DFT results

Formula  Symmetry  Case  Theory  Remark  Result
D022 VNi3  I4/mmm  Fuchs–Sondheimer p = 0, no grain-boundary scattering, averaged over orientations  PBEsol + a Boltzmann size-effect model  not checked against measurements; its bulk resistivity comes from a calculation that missed its lab check  resistivity of a 5 nm wide square wire at 295 K 37.4 micro-ohm cm; resistivity of a 10 nm wide square wire at 295 K 25.4 micro-ohm cm; resistivity of a 20 nm wide square wire at 295 K 19.3 micro-ohm cm; resistivity of a 50 nm wide square wire at 295 K 15.8 micro-ohm cm
a-In–Ga–Zn–O with cation ratio In:Ga:Zn = 1:3:6  -  In atom (bonded to 5 O at 2.07 to 2.22 Å), defect-free quenched configuration #3  r2SCAN with semicore states  such values missed their lab check, which had only other elements; a learned potential made the glass  C_Q (e²qQ/h) of ¹¹⁵In 313 MHz
cubic BAs  F-43m  P at the As position (P_As), neutral charge state  GGA-PBEsol  -  phosphorus–boron distance for the 4 closest boron neighbors 1.99 Å; k_stretch(P–B) for the 4 nearest B atoms 8.2 eV/Å²
chlorine-on-oxygen substitutional defect in amorphous indium-gallium-zinc oxide (In:Ga:Zn molar ratio of 1:1:4)  -  O site, original bond lengths 1.84 Å (Ga), 1.99 Å (Zn), 2.18 Å (In), 2.25 Å (Zn)  HSE  a learned potential made the glass; not checked against measurements; one site in one model  ΔE_rxn of O vacancy filling (½Cl2 reference, charge 0 → +1, EF = EC, negative when favored) -1.79 eV; ΔE_rxn of O vacancy filling (½Cl2 reference, charge +2 → +1, EF = EC, negative when favored) -2.21 eV
α-cristobalite SiO2(101) with 4.9 single silanols per nm²  -  O atom (in C2H6GaO3; bonded to H and O; accepting 2 H bonds from O, donating an H bond to O) of the adsorbed product of the step O-GaMe2* + O3 → O-GaMe(CH2-OOOH)* (earlier: GaMe3 binds at O-H and loses Me as CH4), coverage 0.61 per nm²  r2SCAN on r2SCAN+rVV10 geometries  the product may have lower forms  ground-state QTAIM charge of O -0.69 e; final-state Bader charge of O, including the core-hole charge -0.46 e; adsorbate Bader electron gain in the core-hole state (overstates charge transfer) 0.13
Si(111), with one H on each top Si atom  -  etch step (*Si)3Si• + Cl2(g) → (*Si)3SiCl + Cl(g) (the dangling bond taking Cl from Cl2), 1.15 nm² cell  HSE06-D3(BJ)//r2SCAN+rVV10  not checked against measurements; without the halogen atom's spin-orbit coupling  binding energy of the reactant to the surface (negative if bound) -0.28 eV
SiMe2(NMe2)2 adsorbed on fluorinated α-Al2O3(0001), with 15.3 bridging F per nm²  -  molecular adsorbate, areal density 0.73 nm⁻²  ωB97M-V//r2SCAN+rVV10  not checked against measurements  E_ads (negative for stable adsorption) -0.53 eV
polar orthorhombic (Pca21) ZrO2  -  stress-free, uniform polarization reversal with oxygen crossing the cation planes, through Pbcm  HSE06 on r2SCAN+rVV10 geometries  not checked against measurements  polarisation switching barrier 163.8 meV per formula unit